Calculated properties

Task: estimate the scalar-relativistic Hartree-Fock result for a free pair of neutral phosphorus and yttrium atoms (lowest electronic state found, relative to the separate atoms) (remark: not checked against measurements).
Answer: interaction energy at a separation of 1.8 Å 3.953 eV, interaction energy at a separation of 2 Å 0.767 eV and interaction energy at a separation of 2.2 Å -0.606 eV